Computed values

Within r²SCAN+rVV10, BiSY (space group P4/nmm, No. 129) is found to have a daylight through a 10 nm film of 61 %.

Within DFT-r2SCAN, SrIrBN (space group P4/nmm) is found to have a daylight through a 10 nm film of 37 %.

F6Hg3P (space group P-31m, No. 162) was studied in DFT-r2SCAN, where its daylight through a 10 nm film equals 76 %.

Within DFT-r2SCAN, Ba3C4Ir (space group C2/m, No. 12) is found to have a daylight through a 10 nm film of 44 %.